DFT results

SiCl$_{3}$_ads on molybdenum (110)
functional: rev-vdW-DF2
remark: some starts fell apart, so it may be short-lived
shortest Cl–Mo bond length between adsorbate and surface: 2.58 angstrom
shortest Si–Mo bond length between adsorbate and surface: 2.44 angstrom
max. Cl-Si bond length (adsorbate): 2.23 angstrom